Computed values

Task: estimate the ωB97X-D3(BJ) result for gaseous AlBr3⁻ (doublet, anion of: aluminium tribromide).
Answer: Al–Br distance (center to ligand) 2.355 Å and angle subtended at Al by two Br atoms 107 °

Q: What does ωB97X-D3(BJ) give for the TS for the homogeneous vapor-phase exchange of ligands that converts NbBr5 and Al(C2H5)3 into Nb(C2H5)Br4 and Al(C2H5)2Br (singlet PES, step 2/2)?
A: The aluminum–bromine distance for the bond that the reaction forms is 2.33 Å and the Mayer bond order (MBO) of the Al–Br bond created during the reaction is 0.79.

Task: estimate the PBE0-D3(BJ) result for gaseous AlBr3(NH3).
Answer: R(Al-Br), central atom-ligand 2.271 Å, R(Al-N), central atom-ligand 1.997 Å, IAO charge on the central Al 0.81 e and QTAIM charge on the central Al 2.38 e

Q: What does PBE0-D3(BJ) give for gaseous AlBr3?
A: The R(Al-Br), central atom-ligand is 2.225 Å, the IAO charge on the central Al is 0.82 e and the QTAIM charge on the central Al is 2.31 e.